As measured, CaZrO3 (Pnma) has a bulk modulus of 154 GPa. When CaZrO3 (Cmcm) is calculated with HISS+SOC, the bulk modulus B is 152 GPa. When Y2LuInO (P4/mmm) is calculated with SevenNet-l3i5 (machine-learned potential), the bulk modulus B is 103 GPa. We ran SevenNet-l3i5 (machine-learned potential) on VPd5 (Cmmm, orthorhombic) and found that its bulk modulus B is 152 GPa. We ran PET-OMat-S+D3(BJ) (machine-learned potential) on Cs2AgSb (Cmcm, orthorhombic) and found that its bulk modulus B is 15 GPa. In experiments on Cu (Fm-3m), the bulk modulus is 137.8 GPa. We ran PBEsol on copper and found that its bulk modulus B is 165 GPa. We ran PBEsol on TlCdInI5Br (P1, triclinic) and found that its bulk modulus B is 16 GPa. When KLi2LaP2 (P-3m1, trigonal) is calculated with PET-OMat-S+D3(BJ) (machine-learned potential), the bulk modulus B is 40 GPa. We ran PET-OMat-S (machine-learned potential) on Pt5AlGa (P4/mmm, tetragonal) and found that its bulk modulus B is 180 GPa. When InSiCN (P3m1) is calculated with PBEsol, the bulk modulus B is 173 GPa. When ZrTiCu (P4/nmm, tetragonal) is calculated with HSE06, the bulk modulus B is 118 GPa. When MgLaZnIn (F-43m, cubic) is calculated with MACE-MPA-0 (machine-learned potential), the bulk modulus B is 46 GPa. We ran SevenNet-0+D3(BJ) (machine-learned potential) on Ag4Sn2SeS3Te2 (P1) and found that its bulk modulus B is 49 GPa. We ran MACE-MPA-0 (machine-learned potential) on YPtGe (P6_3mc, hexagonal) and found that its bulk modulus B is 109 GPa. We ran HSE06 on Ta2Al3Si (Fmmm) and found that its bulk modulus B is 115 GPa. When Zr2MgAl (Cmmm, orthorhombic) is calculated with PBEsol, the bulk modulus B is 90 GPa. When InGa5Sb6 (P3m1, trigonal) is calculated with PBEsol, the bulk modulus B is 49 GPa.